{"formula": "ordered PbSe₀.₆Te₀.₄", "sg": "C2/m", "case": "-1.6% biaxial strain in the (0001) plane", "xc": "r²SCAN", "theoretical band gap [eV]": 0.55}
{"formula": "LiCrRu2", "sg": "Fm-3m", "case": "+0.5% biaxial strain in the (001) plane", "xc": "PET-MAD-S 1.6 (machine-learned potential)", "lowest optical phonon at the zone centre (negative if imaginary) [cm⁻¹]": 148.9}
{"formula": "ZnPt", "sg": "Pm-3m", "xc": "WC", "density of states within about 0.2 eV of the Fermi level [states/eV per atom]": 0.460}
{"formula": "BaCa2F6", "sg": "P-3m1", "case": "-1.6% biaxial strain in the (0001) plane", "xc": "PET-OMAD-S+D3(BJ) (machine-learned potential)", "energy relative to the unstrained cell [meV/atom]": 2.650, "mean in-plane stress, positive in tension [GPa]": -1.829}